Simulation summary

Compound  Symmetry  System  Method  Remark  Result
BaZrIrAl  F-43m  -  mTASK  doubtful: the gap is so narrow that the bands may be inverted  electron effective mass 0.22 m_0
ordered In0.25Al0.75P  Amm2  -  PBEsol  -  lowest zone-centre optic mode frequency (negative when imaginary) 63.77 cm^-1; average electronic part of the relative permittivity 8.905; long-wavelength refractive index n∞ averaged over polarisation directions 2.984
UV2  Fd-3m  +1.5% uniaxial strain along [001]  PBEsol  without LO-TO splitting  highest Γ-point phonon frequency 344 cm^-1
Mg2AlBiO6  R3  -  DSH  -  calculated minimum direct band gap 3.861 eV; optical transition energy (median) 9.929 eV